Calculated properties

Crystal, Space group, System, Functional, Remark, Result
Ge, Fd-3m, "Ti on Ge's site at the extrinsic stacking fault on (111), charge 0, relative to its site in the bulk", HSE06 on r²SCAN geometries (VASP), not checked against measurements, "site energy at 1.2 Å from the fault center (cubic stacking) -0.062 eV; site energy ΔE in a hexagonal (ABA) stacking environment, 2.0 Å from the central plane of the planar defect -0.090 eV; site energy ΔE in a hexagonal (ABA) stacking environment, 4.5 Å from the central plane of the planar defect -0.100 eV"
anatase TiO₂ co-doped with 2 Sc and 2 Ta on Ti sites per 8 formula units, -, "lowest arrangement found, stress-free", r²SCAN+rVV10, this method missed its lab check; these methods wrongly put other TiO2 phases below rutile, energy difference ΔE relative to the rutile structure 9.9 meV per formula unit